Simulation summary

ωB97X-D3(BJ) gives the gas-phase oxidative addition TaHCp2 + Cl2 → TaHCp2Cl2 an entropy of reaction at 298 K and 1 bar of -164.0 J/(mol K) and a ΣZPE(products) − ΣZPE(reactants) of 16.4 kJ/mol. ωB97X-D3(BJ) predicts that the gas-phase ligand exchange Hf(N(CH3)2)3Cp + Si2H6 → HfH(N(CH3)2)2Cp + CH3N(CH3)SiH2SiH3 has an entropy of reaction at 298 K and 1 bar of 24.6 J/(mol K) and a ΣZPE(products) − ΣZPE(reactants) of 1.3 kJ/mol. ωB97X-D3(BJ) gives the protolysis reaction VCl4(g) + (CH3)2NNH2(g) → V(CH3N(CH3)NH)Cl3(g) + HCl(g) an entropy of reaction at 298 K and 1 bar of -23.8 J/(mol K) and a ΣZPE(products) − ΣZPE(reactants) of -10.1 kJ/mol. ωB97X-D3(BJ) gives the gas-phase abstraction Ru(EtCp)2 + F → Ru(cyclo[C(CH2CH2)CHCHCHCH])(EtCp) + HF an entropy of reaction at 298 K and 1 bar of 26.1 J/(mol K) and a ΣZPE(products) − ΣZPE(reactants) of -15.2 kJ/mol. ωB97X-D3(BJ) gives the gas-phase ligand exchange Pt(CH3)3Cp + AlCl3 → Pt(CH3)3Cl + AlCpCl2 an entropy of reaction at 298 K and 1 bar of 29.4 J/(mol K) and a ΣZPE(products) − ΣZPE(reactants) of -1.0 kJ/mol. PBE0-D3(BJ) gives the gas-phase reaction Ir(Me-amd)3 + H2O → Ir(OH)(Me-amd)2 + HMe-amd (Me-amd: N,N'-dimethylacetamidinato) (remark: not checked against measurements) a reaction entropy at 298 K and 1 bar of 23 J/(mol K). ωB97X-D3(BJ) predicts that the gas-phase protolysis Ir(acac)(cod) + (CH3)2NNH2 → Ir(CH3N(CH3)NH)(cod) + Hacac (Hacac: acetylacetone (enol), acac: acetylacetonate, cod: 1,5-cyclooctadiene) has an entropy of reaction at 298 K and 1 bar of 12.5 J/(mol K) and a ΣZPE(products) − ΣZPE(reactants) of -3.7 kJ/mol. ωB97X-D3(BJ) gives the gas-phase reaction Mo((CH3)3CN)2(N(CH3)2)2 + SiH3OH → Mo((CH3)3CNH)((CH3)3CN)(N(CH3)2)2(OSiH3) (second reactant: a molecular model of a lone silanol, in its smallest model; surface modeled: silica) an entropy of reaction at 298 K and 1 bar of -212.0 J/(mol K) and a ΣZPE(products) − ΣZPE(reactants) of 17.2 kJ/mol. ωB97X-D3(BJ) predicts that the gas-phase ligand exchange Nb(CH3)3Cl2 + Zn(C2H5)2 → Nb(C2H5)(CH3)3Cl + Zn(C2H5)Cl has an entropy of reaction at 298 K and 1 bar of -12.2 J/(mol K) and a ΣZPE(products) − ΣZPE(reactants) of 3.6 kJ/mol. ωB97X-D3(BJ) predicts that the gas-phase abstraction Rh(EtCp)(chd) + OH → Rh(cyclo[C(CH2CH2)CHCHCHCH])(chd) + H2O (chd: 1,3-cyclohexadiene) has an entropy of reaction at 298 K and 1 bar of 12.9 J/(mol K) and a ΣZPE(products) − ΣZPE(reactants) of -6.3 kJ/mol. ωB97X-D3(BJ) gives the vapor-phase ligand metathesis of GeH$_2$(CH$_2$CH$_3$)$_2$ with Zn(C$_2$H$_5$)$_2$ giving GeH(CH$_2$CH$_3$)$_3$ and ZnH(C$_2$H$_5$) an entropy of reaction at 298 K and 1 bar of -16.2 J/(mol K) and a ΣZPE(products) − ΣZPE(reactants) of -0.9 kJ/mol. ωB97X-D3(BJ) predicts that the vapor-phase ligand metathesis of MoO$_2$F$_2$ with SiCl$_4$ giving MoO$_2$ClF and SiCl$_3$F has an entropy of reaction at 298 K and 1 bar of 17.4 J/(mol K) and a ΣZPE(products) − ΣZPE(reactants) of 0.9 kJ/mol.